When SiO2 (alpha quartz, P3121) is measured, the formation enthalpy is -910.7 kJ/mol, or -3.146 eV/atom (single crystal, 298.15 K). Within DFT (r2SCAN), silicon dioxide (space group R3̄) is found to have an enthalpy of formation of -3.01 eV atom⁻¹.